First-principles data

Calculations on a two-dimensional crystal of Sb2SSe2 [R3m, rhombohedral] (2 monolayers) with TASK yield a conduction-band effective mass of 0.17 m_e.

With GW (G0W0@PBEsol), we obtain for SnRb2Br5Cl [I4mm, tetragonal] a calculated electronic band gap of 3.4 eV.